First-principles data

| Formula | Space group | Functional | Result |
|---|---|---|---|
| LiMnInCl4 | P21/m, no. 11 | HSE | sizes of the largest moments within atomic spheres (Mn) 4.48 μB |
| Sr2La6Cu3IrO16 | C2/m, no. 12 | r²SCAN | energy above hull 38 meV/atom; cohesive energy 5.94 eV/atom; density 7.11 g/cm³; formation energy with spin-orbit coupling -2.677 eV/atom |
| VMo2S4 | C2/c | r²SCAN | energy above hull 8 meV/atom; cohesive energy 4.96 eV/atom; density 5.31 g/cm³ |
| SrNi2Si | Pmmn, no. 59 | r²SCAN | plasma frequency 4.00 eV; rms Fermi velocity 5.82 ×10⁵ m/s; resistivity times mean free path 19.0 ×10⁻¹⁶ Ω m²; lowest plasma frequency 1.12 eV; highest plasma frequency 4.85 eV; resistivity times mean free path along best axis 12.5 ×10⁻¹⁶ Ω m² |
| La4Ga2O | I4/mmm, no. 139 | r²SCAN | bulk modulus 59 GPa |
| MnFe2Br8 | C2/m, no. 12 | r²SCAN+U+rVV10 shifted to the HSE06 gap | refractive index at long wavelengths 2.03; electronic permittivity 4.12; refractive index at 589 nm 2.21; birefringence at long wavelengths 0.157; birefringence at 589 nm 0.241; onset of direct absorption at 1 per μm 2.60 eV |
| Ba2PuO2(PO4)2 | C2/m | r²SCAN | magnetisation 0.10 T |
| Mg3In12Bi | P4/mmm, no. 123 | r²SCAN | formation energy -0.03 eV per atom |
| Ta4Nb4W | I4/mmm | r²SCAN | volume 17.7 Å³ per atom |
| Y2PI2 | P-3m1, no. 164 | r²SCAN+rVV10 | states at the Fermi level per eV per atom of its element (Y 4d) 0.59; states at the Fermi level per eV per atom of its element (P 3p) 0.052; states at the Fermi level per eV per atom of its element (I 5p) 0.052 |
| Sn2SeS3 | Pm | r²SCAN+rVV10 | band centre from the valence band top (filled shells, S 3p) -2.18 eV |
| Cs2Ag2ZrSe2S2 | C2, no. 5 | r²SCAN+rVV10 shifted to the HSE06 gap | onset of direct absorption at 1 per μm 3.39 eV; calculated onset above band gap 0.50 eV; onset of direct absorption at 10 per μm 3.61 eV; direct absorption at 589 nm 0.00 per μm; efficiency of an ideal solar cell 0.5 μm thick by direct absorption 1.5 % |